DFT results

1. AlLaSc2O6 in R3, rhombohedral: DFT (PBE) elastic Debye temperature 529.4 K
2. Ga3NAs2 in P3m1, trigonal: DFT (PBEsol) elastic Debye temperature 330.3 K
3. Al2In4As3Sb3 in Cm, monoclinic: PET-OMat-S (machine-learned potential) elastic Debye temperature 225.1 K
4. γ-Ni: DFT (PBE) elastic Debye temperature 484.5 K; vs measured: Debye temperature 450 K (fcc)
5. Sn2Ge5C in R3m, rhombohedral: DFT-LDA elastic Debye temperature 344.0 K
6. In7P4As2Sb in Cm, monoclinic: SevenNet-l3i5 (machine-learned potential) elastic Debye temperature 248.9 K
7. MoHf3N4 in Cmmm, orthorhombic: r2SCAN+D3(BJ)-ATM elastic Debye temperature 539.8 K
8. GaAlInAs3 in Cm, monoclinic: PET-MAD-S 1.6 (machine-learned potential) elastic Debye temperature 303.0 K